formula & symmetry & case & method & remark & result \\
\hline
ordered Sc₀.₅Al₀.₅N & R3m, No. 160 & at 4 GPa & DFT (LDA) & doubtful & hole mass (harmonic mean over directions) 3.641 m_e \\
ZnAlPS & R3m, No. 160 & - & DFT-PBEsol & - & hole mass (harmonic mean over directions) 0.357 m_e; shear modulus (Hill average) 40.61 GPa; Young's modulus (Hill average) 104.5 GPa; elastic constant C11 143.9 GPa; elastic constant C12 54.16 GPa \\
MgZn4S4Te & R3m & - & r2SCAN+rVV10 & - & hole mass (harmonic mean over directions) 0.326 m_e \\
NaGaSe₂ & I4/mcm, No. 140 & - & DFT-r2SCAN & - & hole mass (harmonic mean over directions) 0.637 m_e; highest zone-centre vibration of the computed cell 282.6 cm⁻¹ \\